Within MS2, Ta2PSbS2 (Cm) (sheared by +0.75% between the [010] and [100] axes) is found to have a near-Fermi-level density of states (DOS, window half-width ≈ 0.2 eV) of 0.331 states/eV per atom.